Q: What does r2SCAN+rVV10 give for a polar Pca2_1 Hf0.5Zr0.5O2(001) slab between the (110) faces of two tungsten electrodes shorted together (8 cation planes thick, ordered alloy, bcc W strained to fit the film, abrupt single-domain model, polarization counted from cubic fluorite, with 1/2 O removed and 1/2 F added for each outermost cation at its top interface, polarized away from the top interface, at the interface that the polarization points away from) (remark: not checked against measurements)?
A: The out-of-plane separation Δz between the film's outermost cations and the electrode's terminating plane is 3.00 Å, the corrugation of the electrode plane nearest the film is 0.32 Å, the QTAIM charge per unit area on the closer half of the electrode is 1.63 e/nm², the Bader atomic charge averaged over the film's outermost F atoms is -0.78 e, the Bader atomic charge averaged over the film's outermost O atoms is -1.28 e and the maximum protrusion of film fluorine beyond the film's outermost cations is 1.46 Å.

Task: estimate the HSE06-D3(BJ)//r2SCAN+rVV10 result for the reaction CH3* + H* → CH4(g) (recombinative desorption) at two bonded surface atoms (Ga-CH3 and As-H) on otherwise clean Al0.5Ga0.5As(110) surface (cell cross-section 1.36 nm² parallel to the surface) (remark: not checked against measurements; one random arrangement of the alloy).
Answer: overall reaction energy, products separated -0.10 eV, energy of reaction to the adsorbed products (desorption not included) -0.32 eV and desorption energy of the gas-phase product 0.22 eV

Task: estimate the optB88-vdW//rev-vdW-DF2 result for c-C5H5(a) → c-[CCHCHCHCH](a) + H(a) on Al3Ti(110) (Al-terminated) (remark: not checked against measurements).
Answer: ΔE of reaction with adsorbates at infinite separation 0.48 eV

Task: estimate the r2SCAN-D4/SMD//B3LYP-D4 result for the aqueous-phase peracetic acid oxidation of the Ge-Si bond in a Ge(OH)3-SiH3 cluster representing SiGe (explicit solvation by 3 extra waters, 1 molar etchant, oxidation in more than one elementary step) (remark: this method missed its lab check; the change with temperature is unreliable; ωB97M-V's barriers for Ge and SiGe are far above those from measured etch rates).
Answer: per-bond log10 TST rate (rate in s⁻¹) for 1 M etchant at T = 80 °C 2.0

Task: estimate the PBEsol result for the (311) twin boundary in C54 TiSi2 (with a the shortest axis and c the longest) (remark: not checked against measurements).
Answer: grain boundary energy 1.311 J m⁻²

Task: estimate the transition-state theory on r2SCAN+rVV10 result for the reaction SiMe2(nOct)(NMe2) → C12H28NSi* + H* (by C-H scission; SiMe2(nOct)(NMe2) = (dimethylamino)dimethyl(octyl)silane) on bare (110) face of molybdenum (cell footprint 1.54 nm², gas pressure set to 10 Pa) (remark: this method missed its lab check on sticking probabilities; crowded by its periodic images).
Answer: Arrhenius E_a of the reaction from the adsorbed state at 250 °C 0.35 eV, log₁₀ of the Arrhenius prefactor for the surface reaction starting from the adsorbed state, in s⁻¹, at 250 °C 12.5, log10 of the rate constant from the adsorbed state in s⁻¹ at 250 °C 9.1, log10 of the reverse rate constant in s⁻¹ at 250 °C 1.9 and log10 γ (γ = reaction probability per collision) at 250 °C 0.0

Q: What does r2SCAN+rVV10 give for one Na atom on free-standing pristine monolayer 1H-MoS2 (where it lands) (remark: this method missed its lab check)?
A: The atom-to-midplane distance of the sheet is 3.59 Å.

Q: What does HSE06 on r2SCAN geometries give for an O atom (of a hydroxyl; neighbours Ga at 1.89 Å (which has 4 O), Zn at 2.19 Å (5 O); H at 0.966 Å; 0.97 Å from the defect) at interstitial H (charge -1; as a hydroxyl; nearest metals Ga at 2.4 Å, Zn at 2.7 Å, Ga at 2.9 Å, In at 3.1 Å and In at 3.2 Å) in amorphous In-Ga-Zn oxide (In:Ga:Zn = 1:3:2) (remark: such values missed their lab check; a learned potential made the glass; metals trap two of the electrons, and in HSE06 such forms are almost never as stable as charge +1; includes a lasting rearrangement of the glass)?
A: The electric quadrupole coupling constant C_Q of the O-17 nucleus is -7.05 MHz and the asymmetry η_Q of the quadrupole coupling tensor is 0.68.

Q: What does transition-state theory on HSE06-D3(BJ)//r2SCAN+rVV10 give for the reaction CH3* + H* → CH4(g) (recombinative desorption) at neighbouring atoms of two dimers in one row (Ge-CH3 and Ge-H) on clean Si(001)-(2×1) apart from the reaction site (cell cross-section 2.36 nm² parallel to the surface) (remark: r2SCAN+rVV10 missed its lab check on barriers; the reference surface relaxed to a lower form)?
A: The log10 of k in 1/s for the activated step at a temperature of 400 °C is -4.4, the log10 of k in 1/s for the activated step at a temperature of 600 °C is -0.4, the log10 of k in 1/s for the activated step at a temperature of 800 °C is 2.1 and the log10 of k in 1/s for the activated step at a temperature of 1000 °C is 3.9.

Task: estimate the HSE06 result for interstitial H near the Si0.5Ge0.5/Si(001) heterointerface, Si0.5Ge0.5 coherent with the Si substrate (Δz = 4.1 Å into Si from interface 1, 2 Si bonded in the +1 state, 1 Si in the -1 state) (remark: one site in one model).
Answer: total spin magnetisation in charge state -1 0.00 Bohr magnetons, nearest-neighbor distance of the H atom, to Si, charge state -1 1.707 Å and IAO atomic charge of H for the defect in charge state -1 -0.24 e

Task: estimate the r2SCAN result for C on O's site next to a vacancy of O in beta-Ga2O3 in C2/m (in the lowest form on its migration path) (remark: a rival form or path lies close; not checked against measurements).
Answer: Ω_rel at q = 0 10.0 Å3

Q: What does PBE0-D3(BJ)/SMD//B3LYP-D4 give for F⁻ attack on an In(OH)2(H2O)-OIn(OH)2(H2O) cluster representing In2O3 with In–O bond rupture in aqueous medium (3 additional explicit water molecules, 1 M etchant, pathway in which the metal first binds the incoming group) (remark: this method missed its lab check; the change with temperature is unreliable; the metal has fewer neighbors than in many solids, so may react far more easily than its film; the metal may hold too few waters; ωB97M-V's barriers on metals are below measured ones; forms with a further bridge, which can be much lower, were left out)?
A: The per-bond log10 TST rate (rate in s⁻¹) for 1 M etchant at T = 80 °C is 8.2.

Q: What does LAK give for LiIr in P-6m2, No. 187 (r2SCAN-relaxed structure)?
A: The Sharvin conductance per unit area through the (0001) plane is 0.0726 ×10¹⁵ S/m², the Sharvin conductance per unit area through the (10-10) plane is 1.13 ×10¹⁵ S/m², the Sharvin conductance per unit area through the (11-20) plane is 1.19 ×10¹⁵ S/m² and the Sharvin conductance per unit area through the (10-11) plane is 1.00 ×10¹⁵ S/m².

Task: estimate the r2SCAN ΔSCF on HSE06 geometries result for a Zn atom (bonded to 4 O at 1.93 to 2.09 Å; 2.1 Å from the defect's centre; 6.8 Å into the amorphous InGaZnO4 from the interface) at an O vacancy (charge +2; 6.4 Å into the amorphous InGaZnO4 from the interface) in a stack of all-amorphous Al2O3-on-InGaZnO4 stack (remark: atoms' shifts narrowly missed their lab check; one small model of the interface; includes a wider rearrangement of the stack; atoms move off their sites; the defect has rebonded away from its first site).
Answer: Zn 2p CLS vs. mean BE inside defect-free a-InGaZnO4 0.41 eV

Q: What does transition-state theory on ωB97M-V//r2SCAN+rVV10 give for the reaction N-H* + PH2(tBu) → N-PH2* + isobutane (PH2(tBu) = (tert-butyl)phosphine) on a-Si3N4 slab terminated by NH2 (4.3 nm⁻²) and NH (4.3 nm⁻²) (cell footprint 1.16 nm², gas pressure set to 10 Pa) (remark: r2SCAN+rVV10 missed its lab check on sticking probabilities; its edge-sharing tetrahedra may be unusually reactive; one patch of a glass that a learned potential made; the slab has a lower form; with estimated vibrations)?
A: The log10 of the rate constant from the adsorbed state in s⁻¹ at 250 °C is -17.4.

Task: estimate the PBE0-D3(BJ)//ωB97X-D3(BJ) result for the gas-phase dissociative ionization e⁻ + NEtMe2 → NEtMe⁺ (rearranged) + CH3 + 2 e⁻ (parent molecule: ethyldimethylamine).
Answer: minimum energy thermochemically required for the reaction at 0 K 8.39 eV

Q: What does transition-state theory on HSE06-D3(BJ)//r2SCAN+rVV10 give for the reaction O-H* + Ru(EtCp)2 → O-Ru(EtCp)* + EtCpH (Ru(EtCp)2 = bis(ethylcyclopentadienyl)ruthenium) on model native oxide of Mo: a-MoO3, 4.1 OH nm⁻² (cell footprint 1.46 nm², gas pressure set to 10 Pa) (remark: r2SCAN+rVV10 missed its lab check on sticking probabilities; an electron probably moves on adsorption; its electronic state is in doubt; one patch of a glass that a learned potential made; the adsorbed molecule is an ion)?
A: The Arrhenius E_a of the reaction from the adsorbed state at 250 °C is 1.46 eV and the log10 of the rate constant from the adsorbed state in s⁻¹ at 250 °C is -2.4.

Task: estimate the r2SCAN+rVV10 result for an inhibitor layer of methanesulfonic acid (bound by MeSO3H + OH* → CH3SO3* + H2O) on a-Al2O3 with a surface OH coverage of 7.2 per nm² (1.11 nm² supercell, coverage of 0.9 molecules/nm²) (remark: one patch of a glass that a learned potential made; the slab has a lower form).
Answer: mean O-Al bond length to the surface 1.84 Å, average total Bader charge of the largest chemisorbed fragment of a molecule -0.90 e and shift in the slab cell's dipole moment on inhibitor coverage, relative to the uninhibited surface (positive end towards vacuum counted as positive) 0.22 e Å

Task: estimate the r2SCAN result for cleavage fracture on a (111) plane decorated with Mg_Cu substitutional defects in Cu in Fm-3m, No. 225 (Mg in the uncleaved crystal, Mg areal density 4.52 nm⁻², i.e. 1 per 4 primitive 2D cells, uncharged cell, interlayer spacing 2.06 Å at the cut).
Answer: Bader charge on Mg 1.52 e, shortest magnesium-copper distance 2.527 Å and expansion perpendicular to the sheet 0.14 Å

Q: What does r2SCAN give for an O atom (bonded to 1 In, 1 Ga and 2 Zn; to 1 In, 1 Ga and 1 Zn without the defect; 2.58 Å from the defect) at an O vacancy (charge 0; the missing O was bonded to 1 In, 1 Ga and 1 Zn; nearest metals Ga at 1.6 Å, In at 1.8 Å, Zn at 1.9 Å, Zn at 3.1 Å and Zn at 3.1 Å) in low-density a-InGaZnO4 model with ρ = 5.53 g·cm⁻³ (remark: such values missed their lab check; a learned potential made the glass; includes a lasting rearrangement of the glass)?
A: The electric quadrupole coupling constant C_Q of the O-17 nucleus is 6.34 MHz and the asymmetry η_Q of the quadrupole coupling tensor is 0.69.

Task: estimate the ωB97M-V//ωB97X-D3(BJ) result for gas-phase cleavage of the Co⁺–Br bond in CoBr⁺ to give Co⁺ and Br (remark: not checked against measurements; the double hybrid and the other functionals disagree; includes a large, rough spin-orbit shift).
Answer: dissociation energy at 0 K 2.18 eV

Q: What does r2SCAN+rVV10 give for the reaction O-H* + MoO2Cl2 → O-MoO2Cl* + HCl (first ligand exchange) on GaAs(110) passivated with OH on Ga and H on As, one on each top-layer atom (cell cross-section 1.35 nm² parallel to the surface) (remark: not checked against measurements)?
A: The precursor-state adsorption energy before reaction (negative = bound) is -1.29 eV, the energy of reaction between isolated reactants and isolated products is -0.44 eV, the energy of the separated products relative to the separated reactants, at the best site found is -0.59 eV, the reaction energy ΔE, separated reactants → adsorbed products (before desorption) is -0.69 eV and the desorption energy of the gas-phase product is 0.25 eV.

Task: estimate the HSE06 result for N on O's site in amorphous Ga-Zn oxide (Ga:Zn = 1:5) (remark: a learned potential made the glass; not checked against measurements, and a related check on crystals missed; a single hole may be bound too weakly).
Answer: standard deviation over sites of the effective correlation energy U 0.52 eV

Q: What does r2SCAN give for Na_i in Si-rich a-SiN:H with 13 at.% H (charge state 0, averaged over the lowest-energy site in each cell) (remark: the glass is a bond-switching model; charge or spin leaves the guest in some cells)?
A: The total magnetic moment is 1 Bohr magnetons.